r2SCAN predicts that Ni at the Σ9 (114)[1-10] symmetric tilt grain boundary in bcc W (on W sites, solute coverage 2.35 atoms/nm²) has a shortest Ni-W distance of 2.47 Å, a Bader charge of the Ni solute of -0.70 e and an expansion normal to the boundary, relative to the clean one of -0.20 Å.